Simulation summary

Within HSE06 on r2SCAN+rVV10 geometries, polar orthorhombic (Pca21) HfO$_2$ with Sn on 6.25% of the cation sites ((111)-oriented film at -2% epitaxial strain, biaxial, one Hf$_{30}$Sn$_2$O$_{64}$ special quasirandom structure, uniform switching through the t-phase) is found to have a calculated VBM–CBM gap (at the transition state) of 5.72 eV.
an antiparallel bilayer of CdI$_2$-type ZnBr$_2$ on GaSe in AbbA BaC stacking (stacking notation starts at the bottom, capitals mark anions, common in-plane lattice imposed on the layers) was studied in HSE06 on r2SCAN+rVV10 geometries (remark: not checked against measurements), where its calculated VBM–CBM gap equals 2.93 eV.
GaN in the NaCl (B1) structure containing 8.33% beryllium and 8.33% zirconium on the metal sites (fully relaxed, single Ga$_{40}$Be$_4$Zr$_4$N$_{48}$ SQS) was studied in HSE06 on r2SCAN+rVV10 geometries (remark: this method missed its lab check), where its calculated VBM–CBM gap (counting any defect levels) equals 2.54 eV.
t-phase HfO$_2$ (space group P42/nmc) with 6.25 cation% Sr and 6.25 cation% W (fully relaxed, single Hf$_{28}$Sr$_2$W$_2$O$_{64}$ SQS) was studied in HSE06 on r2SCAN+rVV10 geometries (remark: not checked against measurements; the tetragonal cell is distorted, and is tetragonal only on average), where its calculated VBM–CBM gap (counting any defect levels) equals 4.18 eV.